First-principles data

orthorhombic AgSCl5 (space group Imma) was studied in r2SCAN+rVV10, where its effective mass of holes in the b direction equals 2.1 m_e, its effective mass of holes in the a direction equals 2.4 m_e and its hole mass parallel to the c-axis equals 2.8 m_e. Within r²SCAN, benjaminite Ag3Bi7S12 is found to have an effective mass of holes in the b direction of 0.52 m_e, a hole mass along an axis tilted 5° from [10−1] of 0.57 m_e and an effective mass of holes at 25° to the bc-plane normal of 0.68 m_e.